Compound, Case, Method, Remark, ΔE(triplet → singlet) excluding zero-point energy [eV]
gaseous RuH(CO)⁻, "triplet, anion of: carbonylhydridoruthenium", r2SCAN-D4//ωB97X-D3(BJ), "the singlet is spin-contaminated, so the true gap may differ much; a ground state's spin is unsure", -0.35
gaseous Nb(NEt2)2⁺, "triplet, rearranged, cation of: bis(diethylamido)niobium", B2GP-PLYP-D3(BJ)//ωB97X-D3(BJ), "the singlet is spin-contaminated, so the true gap is probably about twice this", 0.10
gaseous Se(CF3)⁺, "triplet, cation of: (trifluoromethyl)selenium", B2GP-PLYP-D3(BJ)//ωB97X-D3(BJ), "the singlet is spin-contaminated, so the true gap is probably about twice this", 0.46
gaseous SiCl⁻, "triplet, anion of: chlorosilylidyne radical", B2GP-PLYP-D3(BJ)//ωB97X-D3(BJ), "the singlet is spin-contaminated, so the true gap is probably about twice this", 0.23
gaseous TaI4⁻, "triplet, anion of: tantalum tetraiodide", r2SCAN-D4//ωB97X-D3(BJ), "the singlet is spin-contaminated, so the true gap is probably about twice this", 0.37
gaseous PtOF⁻, "triplet, anion of: fluorooxoplatinum", ωB97M-V//ωB97X-D3(BJ), "the singlet is spin-contaminated, so the true gap is probably about twice this", 0.35
gaseous RhS⁻, "triplet, anion of: rhodium monosulfide", B2GP-PLYP-D3(BJ)//ωB97X-D3(BJ), "the singlet is spin-contaminated, so the true gap is probably about twice this", 0.13
gaseous RuH(PF3)⁻, "triplet, anion of: hydrido(trifluorophosphine)ruthenium", r2SCAN-D4//ωB97X-D3(BJ), "the singlet is spin-contaminated, so the true gap is probably about twice this; an electronic state is unsure", 0.35
gaseous Ru(dmae)2, name: bis(2-dimethylaminoethoxo)ruthenium, PBE0-D3(BJ)//ωB97X-D3(BJ), "the singlet is spin-contaminated, so the true gap may differ much; a ground state's spin is unsure", 0.11
gaseous CoMe(CO)2, name: dicarbonyl(methyl)cobalt, r2SCAN-D4//ωB97X-D3(BJ), "the singlet is spin-contaminated, so the true gap may differ much", 0.21
gaseous NiCl2(thf), name: dichloro(tetrahydrofuran)nickel, ωB97M-V//ωB97X-D3(BJ), "the singlet is spin-contaminated, so the true gap is probably about twice this", 0.61
gaseous SbS⁻, "triplet, anion of: antimony monosulfide", PBE0-D3(BJ)//ωB97X-D3(BJ), "the singlet is spin-contaminated, so the true gap is probably about twice this", 0.21
gaseous NiHF, name: fluorohydridonickel, PBE0-D3(BJ)//ωB97X-D3(BJ), "the singlet is spin-contaminated, so the true gap is probably about twice this", 0.60
gaseous GaMe(hfac)⁻, "triplet, anion of: (hexafluoroacetylacetonato)(methyl)gallium", B2GP-PLYP-D3(BJ)//ωB97X-D3(BJ), "the singlet is spin-contaminated, so the true gap is probably about twice this; a ground state's spin is unsure", 0.03
gaseous Rh(OAc), name: (acetato)rhodium, B2GP-PLYP-D3(BJ)//ωB97X-D3(BJ), "the singlet is spin-contaminated, so the true gap may differ much", 0.32
gaseous IrI2⁻, "triplet, anion of: iridium diiodide", B2GP-PLYP-D3(BJ)//ωB97X-D3(BJ), "the singlet is spin-contaminated, so the true gap is probably about twice this", 0.42